According to DFT (r2SCAN), He hopping between interstitial positions in TiSi2 (space group Cmcm) (at the highest-energy saddle point for 3D diffusion, He coordinated by 4 Si and 1 Ti) has a shortest He-Si distance of 1.93 Å, a shortest He-Ti distance of 1.99 Å, a distance of He from the nearest ideal Si site of 1.43 Å and a length of He's hop of 2.84 Å.